{"formula": "ScOBr", "case": "Lu substituting for Sc in a sheet, 1 in 8", "xc": "PBEsol", "ionisation energy [eV]": 7.21}
{"formula": "ScVCr2O6", "sg": "R3", "case": "neutral Sc-on-V antisite, 40-atom cell", "xc": "PBEsol", "density of states N(E) averaged over approximately EF ± 0.4 eV [states/eV per atom]": 0.321, "spin polarization around the Fermi energy [%]": -69.15, "net μ_spin per cell [μB]": 18, "largest atomic spin magnetic moment [μB]": 2.356}
{"formula": "Ag₂SrGeSi", "sg": "I4mm, no. 107", "case": "(100)-oriented surface, thickness t = 4.4 Å", "xc": "r2SCAN+rVV10", "density of states N(E) averaged over approximately EF ± 0.2 eV [states/eV per atom]": 0.596}
{"formula": "Y₂PTe", "sg": "P6₃/mmc, no. 194", "case": "(112̄0)-oriented surface, thickness t = 4.1 Å", "xc": "PBEsol", "surface energy per unit area [J/m^2]": 1.03}
{"formula": "Ca2MgGa3Al4", "sg": "P-4m2", "case": "neutral Mg-on-Ca antisite, 30-atom cell", "xc": "optB86b-vdW", "density of states N(E) averaged over approximately EF ± 0.4 eV [states/eV per atom]": 0.308}
{"formula": "Pb4SnSTe4", "sg": "Cm", "xc": "LDA", "remark": "doubtful", "average electron effective mass [m0]": 0.11}
{"formula": "CuSr₂Ba₂", "sg": "P4/mmm, no. 123", "xc": "OFR2", "density of states N(E) averaged over approximately EF ± 0.4 eV [states/eV per atom]": 1.130}
{"formula": "GaY₂Si₂", "sg": "Immm, no. 71", "xc": "PBEsol", "atomic volume [Å³/atom]": 19.8}